{"compound": "gas-phase dissociation W(CO)4(CNMe) → W(CO)4 + CNMe", "system": "CNMe: methyl isocyanide", "method": "ωB97M-V//ωB97X-D3(BJ)", "remark": "not checked against measurements", "bond dissociation energy at 0 K [eV]": 2.06}
{"compound": "pristine Mo(110)", "system": "P atom (bonded to 3 H, and to Mo of the surface) of intact adsorbed PH3, 0.89 nm⁻² coverage", "method": "PBEsol ΔSCF on r2SCAN+rVV10 geometries", "remark": "not checked against measurements; at best metastable, as a reacted form is lower", "core-level P 2p3/2 binding-energy shift (relative to P bonded to 3 H in gaseous PH3, after adding the adsorbate-free surface's work function) [eV]": -2.75}
{"compound": "gaseous CH3CHNHCH2CH3", "method": "ωB97M-V//ωB97X-D3(BJ)", "remark": "not checked against measurements; the ion is at best metastable", "adiabatic electron affinity [eV]": -0.38}
{"compound": "metal–ferroelectric–metal stack (P4mm PbTiO3 (001) film, RuAl (001) electrodes with Ru termination, short-circuited)", "system": "monodomain ferroelectric of 17 cation planes with TiO2 terminations, CsCl-type RuAl epitaxially strained to it, atomically sharp interfaces", "method": "PBEsol with a finer k-mesh on r2SCAN+rVV10 geometries", "remark": "the same calculation in HSE06 missed its lab check; the electrode is strained by up to 8.0%; carriers spilled into the film in r2SCAN+rVV10, so barriers and fields reflect a pinned band edge, not the interface", "electron barrier (interface that the polarization points away from) [eV]": 0.48, "electron barrier (interface that the polarization points toward) [eV]": -0.19, "hole barrier (interface that the polarization points away from) [eV]": 1.18, "hole barrier (interface that the polarization points toward) [eV]": 1.85}
{"compound": "LaNi2In", "space_group": "Pmma", "system": "r2SCAN structure, axes b < a < c", "method": "PBEsol + Boltzmann transport with a constant relaxation time", "remark": "the same calculation in r2SCAN missed its lab check on Hall coefficients for a constant mean free path", "ordinary weak-field Hall coefficient at 295 K (negative if electron-like) (field along a) [×10⁻¹⁰ m³/C]": 1.79, "ordinary weak-field Hall coefficient at 295 K (negative if electron-like) (field along b) [×10⁻¹⁰ m³/C]": -5.64, "ordinary weak-field Hall coefficient at 295 K (negative if electron-like) (field along c) [×10⁻¹⁰ m³/C]": -0.225, "ordinary weak-field Hall coefficient at 295 K (negative if electron-like) (averaged over directions) [×10⁻¹⁰ m³/C]": -1.36}
{"compound": "gas-phase formation of CuH and AlH2Cl from CuCl and AlH3 via ligand exchange", "method": "ωB97X-D3(BJ)", "Cu-Cl distance (reacting bond in the first reactant) [Å]": 2.08, "Cu-Cl Mayer bond order (reacting bond in the first reactant)": 0.94, "Hirshfeld charge on the Cu in the first reactant [e]": 0.42, "Al-H distance (reacting bond in the second reactant) [Å]": 1.59, "Al-H Mayer bond order (reacting bond in the second reactant)": 0.95, "Hirshfeld charge on the Al in the second reactant [e]": 0.49}
{"compound": "intermediate in the gas-phase formation of Ni(CH2CHCH2)Cl and Al(CH2CHCH2)Cl2 from Ni(CH2CHCH2)2 and AlCl3 via ligand exchange", "system": "singlet spin state, old bonds retained alongside the new", "method": "PBE0-D3(BJ)//ωB97X-D3(BJ)", "remark": "not checked against measurements", "enthalpy at 298 K relative to the separated reactants [kJ/mol]": -111.5}
{"compound": "dried amorphous SiO2 with 1.4 × 10¹⁴ free OH/cm² and strained, exposed surface Si", "system": "reaction SiH3Cl → SiH3* + Cl* (opening one of the surface's Si-O bonds), at a gas pressure of 10 Pa, in a 1.45 nm² simulation cell", "method": "transition-state theory on r2SCAN+rVV10", "remark": "this method missed its lab check on sticking probabilities; an unconfirmed saddle; one patch of a glass that a learned potential made; the product can fall back, so it assumes a further step that takes 1 s; the slab has a lower form; with estimated vibrations", "log10 of the net rate per site in s⁻¹, ignoring competing reactions (150 °C)": 1.5, "log10 of the net rate per site in s⁻¹, ignoring competing reactions (250 °C)": -0.4, "log10 of the net rate per site in s⁻¹, ignoring competing reactions (350 °C)": -2.4, "log10 of the net rate per site in s⁻¹, ignoring competing reactions (450 °C)": -3.8}
{"compound": "monoclinic hafnium dioxide", "system": "interstitial Mo atom (Mo(i)), total magnetic moment 1 μB for q = -3 and 0 μB for q = -4", "method": "HSE06", "remark": "one charge is never the lowest (negative U); such values missed their lab check", "relaxation energy (charge -3, from the geometry of charge -4) [eV]": 0.96, "Huang Rhys factor (charge -3, from the geometry of charge -4)": 43, "effective phonon energy (charge -3, along the -3/-4 configuration coordinate) [meV]": 17, "relaxation energy (charge -4, from the geometry of charge -3) [eV]": 1.01, "Huang Rhys factor (charge -4, from the geometry of charge -3)": 46, "effective phonon energy (charge -4, along the -3/-4 configuration coordinate) [meV]": 17}
{"compound": "oxygen vacancy in amorphous InGaZnO4", "system": "structure 7, 168 atoms per cell, EF = EC, μ = ½E(O2)", "method": "HSE06", "remark": "a learned potential made the glass; not checked against measurements; corrected for the glass's own relaxation", "lowest formation energy plus long-range migration barrier (charge +2) [eV]": 3.34}
{"compound": "the reaction CH3CH2OH* → CH2CH2OH* + H* on Ru(0001) precovered with 1.3 PhEt per nm²", "system": "1.59 nm² cell, PhEt: ethylbenzene", "method": "harmonic transition-state theory on optB88-vdW//rev-vdW-DF2", "remark": "the same calculation in rev-vdW-DF2 missed its lab check on clean surfaces' barriers", "log10 of the forward rate constant in s⁻¹ (200 °C)": 3.7, "log10 of the forward rate constant in s⁻¹ (300 °C)": 5.2, "log10 of the forward rate constant in s⁻¹ (400 °C)": 6.3, "log10 of the backward rate constant in s⁻¹ (300 °C, per site at unit coverages)": 5.3}
{"compound": "the reaction CH2CHCHO* + O* → CH2CHCO* + OH* on Rh(111)", "method": "harmonic transition-state theory on RPBE//rev-vdW-DF2", "log10 of the forward rate constant in s⁻¹ (200 °C, per site at unit coverages)": -0.8, "log10 of the forward rate constant in s⁻¹ (300 °C, per site at unit coverages)": 1.7, "log10 of the forward rate constant in s⁻¹ (400 °C, per site at unit coverages)": 3.5, "log10 of the backward rate constant in s⁻¹ (300 °C, per site at unit coverages)": 1.1}
{"compound": "gas-phase dissociative electron attachment e⁻ + BCl3(OMe2) → BCl2(OMe2) + Cl⁻", "method": "B2GP-PLYP-D3(BJ)//ωB97X-D3(BJ)", "remark": "not checked against measurements", "thermochemical threshold energy at 0 K [eV]": 1.36}
{"compound": "gaseous Ti(SiCl3)Cl3", "method": "ωB97X-D3(BJ)", "dipole moment [D]": 1.36}
{"compound": "aluminum at the coincidence-lattice interface between Cu(111) and the C-terminated (-1-1-1) face of cubic 3C-SiC", "system": "one impurity atom per 0.72 nm², near-coincidence match of 13:9 surface cells, in-plane rotation 13.9°, misfit accommodated by straining SiC -1.4% and -1.4%", "method": "RPBE", "remark": "not checked against measurements; an idealized interface, with no sites tried inside the SiC", "segregation energy from a substitutional site in bulk Cu (negative if bound) (most stable site) [eV]": -0.22}
{"compound": "fragmentation of gaseous SiF2(NH2)2⁺ to SiF(NH2)2⁺ and a neutral F atom", "method": "ωB97M-V//ωB97X-D3(BJ)", "remark": "not checked against measurements", "dissociation energy at 0 K [eV]": 3.58}